Computed values

According to DFT (PBE), InAlPSb (R3m, #160) (-2% biaxial strain in the (0001) plane) has an electronic density of states near the Fermi level (within about 0.2 eV) of 0.126 states/eV per atom, an E_strained − E_unstrained of 7.389 meV atom⁻¹ and a mean biaxial stress (tension positive) of -2.076 GPa.
At the GFN1-xTB (tight binding) level, PbGe7 (Pmm2, #25) (+1.5% shear strain between [100] and [010]) shows an electronic density of states near the Fermi level (within about 0.2 eV) of 0.051 states/eV per atom, an E_strained − E_unstrained of 0.400 meV atom⁻¹ and a τ of 0.324 GPa.
According to DFT-LDA, Ag3Cu2NiSn2 (R3m, #160) (at 12 GPa) has an electronic density of states near the Fermi level (within about 0.2 eV) of 0.328 states/eV per atom.
At the DFT (PBEsol) level, hexagonal diamond Sn shows an electronic density of states near the Fermi level (within about 0.2 eV) of 0.065 states/eV per atom.
According to DFT (PBEsol), AuS (Fm-3m, #225) has an electronic density of states near the Fermi level (within about 0.2 eV) of 0.443 states/eV per atom, a mean carrier speed at the Fermi energy of 10.34 10⁵ m/s and a total energy per atom referenced to the wurtzite (B4) structure of -68.07 meV atom⁻¹.
According to DFT (PBE), CsCl-type CoAl (+4.5% uniaxial strain along [111]) has an electronic density of states near the Fermi level (within about 0.2 eV) of 0.438 states/eV per atom, a mean carrier speed at the Fermi energy of 3.056 10⁵ m/s, an E_strained − E_unstrained of 21.51 meV atom⁻¹ and a uniaxial stress (+ tensile, − compressive) of 12.23 GPa.
According to r2SCAN meta-GGA, Ti2W (Cmmm, #65) (on the lattice of Hf2W) has an electronic density of states near the Fermi level (within about 0.2 eV) of 1.863 states/eV per atom.
At the DFT (PBEsol) level, rock-salt ZrC (Fm-3m, #225) (at 5 GPa) shows an electronic density of states near the Fermi level (within about 0.2 eV) of 0.152 states/eV per atom, a mean carrier speed at the Fermi energy of 5.602 10⁵ m/s, a ħω_p (directional average) of 3.239 eV and a mean ρ0 × λ over crystal directions of 30.36 10⁻¹⁶ Ω m².
At the DFT (PBEsol) level, Co3Cu4 (R-3m, #166) (+3% biaxial strain in the (0001) plane, other dimensions held) shows an electronic density of states near the Fermi level (within about 0.2 eV) of 0.981 states/eV per atom, a spin polarization near EF of -65.17 %, a largest atomic spin magnetic moment of 1.638 μ_B, an E_strained − E_unstrained of 26.12 meV atom⁻¹ and a mean biaxial stress (tension positive) of 12.25 GPa.
At the r2SCAN+rVV10 level, WTiSe2Te2 (P-6m2, #187) shows an electronic density of states near the Fermi level (within about 0.2 eV) of 0.484 states/eV per atom.
According to vdW-DF-C09, ZnCu2 (I4/mmm, #139) (on the lattice of MgCu2) has an electronic density of states near the Fermi level (within about 0.2 eV) of 0.291 states/eV per atom.
At the DFT-LDA level, TiAl2 (I4/mmm, #139) shows an electronic density of states near the Fermi level (within about 0.2 eV) of 0.520 states/eV per atom and a mean carrier speed at the Fermi energy of 4.588 10⁵ m/s.